Calculated properties

Ni5Ag2Sb (space group I4/mmm) / r²SCAN / density of electronic states g(E) within roughly 0.2 eV on either side of the Fermi level: 0.722 states/eV per atom / GH: 55.39 GPa / Hill-averaged Young's modulus: 149.4 GPa / C11: 228.9 GPa / C12: 111.0 GPa / C13: 151.0 GPa
BaLaPd2P2 (space group P-3m1), -2.4% biaxial strain in the (0001) plane / r²SCAN / density of electronic states g(E) within roughly 0.2 eV on either side of the Fermi level: 0.249 states/eV per atom / ΔE vs. the undeformed cell: 18.50 meV per atom / mean in-plane stress (negative in compression): -5.513 GPa
NiCo6Ag (space group P4/mmm) / r2SCAN+rVV10 / density of electronic states g(E) within roughly 0.2 eV on either side of the Fermi level: 0.704 states/eV per atom / spin polarization near the Fermi level: -65.80 % / maximum site-projected spin moment: 2.032 Bohr magnetons
W5Al2C3 (space group R-3m), at p = 15 GPa / LDA / density of electronic states g(E) within roughly 0.2 eV on either side of the Fermi level: 0.622 states/eV per atom
Ti5Te4 (space group I4/m), at p = 1 GPa / r²SCAN (remark: doubtful: the average over energy may be far from the value at the Fermi level itself, and can even change the other way) / density of electronic states g(E) within roughly 0.2 eV on either side of the Fermi level: 0.710 states/eV per atom
RuCo4Ni3 (space group C2/m) / r²SCAN / density of electronic states g(E) within roughly 0.2 eV on either side of the Fermi level: 1.069 states/eV per atom / spin polarization near the Fermi level: -65.54 % / maximum site-projected spin moment: 1.985 Bohr magnetons
Cu3Sn2Sb (space group P4/mmm) / PBEsol+SOC (remark: doubtful) / density of electronic states g(E) within roughly 0.2 eV on either side of the Fermi level: 0.400 states/eV per atom
Ti2VNi3 (space group R-3m) / MVS / density of electronic states g(E) within roughly 0.2 eV on either side of the Fermi level: 1.269 states/eV per atom
Pd2NiSb4 (space group R-3m) / rev-vdW-DF2 / density of electronic states g(E) within roughly 0.2 eV on either side of the Fermi level: 0.540 states/eV per atom
In4AlPSb4 (space group R3m) / vdW-DF-cx / density of electronic states g(E) within roughly 0.2 eV on either side of the Fermi level: 0.049 states/eV per atom
Mn2CoGe (space group P4/mmm), +3% (001) biaxial strain, out-of-plane dimension fixed / PBEsol+SOC / density of electronic states g(E) within roughly 0.2 eV on either side of the Fermi level: 0.894 states/eV per atom / maximum site-projected spin moment: 2.333 Bohr magnetons / maximum absolute m_orb over all atomic sites: 0.063 Bohr magnetons
Zr2PdAu3 (space group P4mm) / HSE06 / density of electronic states g(E) within roughly 0.2 eV on either side of the Fermi level: 0.247 states/eV per atom
In3Al2N4As (space group Imm2), +1.6% (001) biaxial strain, out-of-plane dimension fixed / WC / density of electronic states g(E) within roughly 0.2 eV on either side of the Fermi level: 0.085 states/eV per atom
Pd2Se3 (space group R-3m) / LAK / density of electronic states g(E) within roughly 0.2 eV on either side of the Fermi level: 0.511 states/eV per atom
Mo3Al4 (space group I4/mmm), at the lattice parameters of Fe3Al4 / AM05 / density of electronic states g(E) within roughly 0.2 eV on either side of the Fermi level: 0.659 states/eV per atom
ordered Ge0.9Sn0.1 (space group I-4) / PBEsol / density of electronic states g(E) within roughly 0.2 eV on either side of the Fermi level: 0.018 states/eV per atom
PdNi3 (space group C2/m), FM / PBEsol / density of electronic states g(E) within roughly 0.2 eV on either side of the Fermi level: 1.634 states/eV per atom / average vF: 2.398 10⁵ m/s / spin polarization near the Fermi level: -79.56 % / maximum site-projected spin moment: 0.724 Bohr magnetons
Ti2ReIr2CoAl2 (space group P-4m2) / HSE06 / density of electronic states g(E) within roughly 0.2 eV on either side of the Fermi level: 0.309 states/eV per atom / spin polarization near the Fermi level: 2.23 % / maximum site-projected spin moment: 1.600 Bohr magnetons
ordered Cd0.6Zn0.4Se0.6Te0.4 (space group R3m), at p = 2 GPa / r²SCAN / density of electronic states g(E) within roughly 0.2 eV on either side of the Fermi level: 0.212 states/eV per atom
AuCu (space group Pm-3m), +2.4% (001) biaxial strain, out-of-plane dimension fixed / LDA / density of electronic states g(E) within roughly 0.2 eV on either side of the Fermi level: 0.319 states/eV per atom / average vF: 10.41 10⁵ m/s
Mg2Ni2Si3 (space group C2/m), -2% [100] uniaxial strain / TM / density of electronic states g(E) within roughly 0.2 eV on either side of the Fermi level: 0.295 states/eV per atom
Nb2Mn3Co (space group R-3m) / OFR2 / density of electronic states g(E) within roughly 0.2 eV on either side of the Fermi level: 1.063 states/eV per atom
AgCu2In5 (space group Cm) / HSE06 / density of electronic states g(E) within roughly 0.2 eV on either side of the Fermi level: 0.292 states/eV per atom
Co3IrNi4 (space group P4/mmm) / PBEsol / density of electronic states g(E) within roughly 0.2 eV on either side of the Fermi level: 1.351 states/eV per atom / spin polarization near the Fermi level: -59.36 % / maximum site-projected spin moment: 1.710 Bohr magnetons
Al2TaN3O (space group Immm) / HISS / density of electronic states g(E) within roughly 0.2 eV on either side of the Fermi level: 0.037 states/eV per atom
PtCo5 (space group P-62m) / PBEsol / density of electronic states g(E) within roughly 0.2 eV on either side of the Fermi level: 0.813 states/eV per atom / spin polarization near the Fermi level: -63.29 % / maximum site-projected spin moment: 1.686 Bohr magnetons / orbital magnetic moment μL of the most magnetic species: 0.067 Bohr magnetons / GH: 113.8 GPa / Hill-averaged Young's modulus: 296.3 GPa
Si7C (space group Pm) / PBEsol / density of electronic states g(E) within roughly 0.2 eV on either side of the Fermi level: 0.095 states/eV per atom
TiNb5Al2 (space group P-4m2) / PBEsol / density of electronic states g(E) within roughly 0.2 eV on either side of the Fermi level: 1.503 states/eV per atom
Ca2Fe2Ge2C (space group C2/m) / TM / density of electronic states g(E) within roughly 0.2 eV on either side of the Fermi level: 0.458 states/eV per atom
Mo2IrO6 (space group P-3m1), at p = 7.5 GPa / OFR2 (remark: not the ground state) / density of electronic states g(E) within roughly 0.2 eV on either side of the Fermi level: 0.239 states/eV per atom / spin polarization near the Fermi level: -33.55 % / maximum site-projected spin moment: 1.702 Bohr magnetons
Au5Ag4Bi (space group P3m1) / HSE06 / density of electronic states g(E) within roughly 0.2 eV on either side of the Fermi level: 0.238 states/eV per atom
Fe2CoAl2Ga2 (space group Fmmm), under biaxial strain of -3% in the (001) plane / r²SCAN / density of electronic states g(E) within roughly 0.2 eV on either side of the Fermi level: 0.368 states/eV per atom / ΔE vs. the undeformed cell: 30.55 meV per atom / mean in-plane stress (negative in compression): -13.41 GPa